Computed values

| compound | system | functional | remark | result |
|---|---|---|---|---|
| gas-phase reaction ZnCl(OEt) → Zn(OEt) + Cl | - | ωB97M-V//PBE0-D3(BJ) | - | bond dissociation enthalpy at 298 K 440.1 kJ/mol; Gibbs free energy of reaction at 298 K and 1 bar 401 kJ/mol; Gibbs free energy of reaction at 500 K and 1 bar 374 kJ/mol; Gibbs free energy of reaction at 700 K and 1 bar 346 kJ/mol |
| gas-phase reaction TaCl4(NMe2) → TaCl4 + NMe2 | - | PBE0-D3(BJ) | not checked against measurements | bond dissociation enthalpy at 298 K 296.9 kJ/mol; entropy of reaction at 298 K and 1 bar 184 J/(mol K) |
| gas-phase reaction Rh(Me-amd)(C2H4)2 → Rh(C2H4)2 + Me-amd | Me-amd: N,N'-dimethylacetamidinato | ωB97M-V//PBE0-D3(BJ) | not checked against measurements; unsure, as CCSD(T) disagrees | bond dissociation enthalpy at 298 K 304.5 kJ/mol; Gibbs free energy of reaction at 298 K and 1 bar 249 kJ/mol; Gibbs free energy of reaction at 500 K and 1 bar 209 kJ/mol; Gibbs free energy of reaction at 700 K and 1 bar 170 kJ/mol |
| gas-phase reaction GeH3Me → GeH3 + Me | - | r2SCAN-D4//PBE0-D3(BJ) | - | bond dissociation enthalpy at 298 K 302.6 kJ/mol |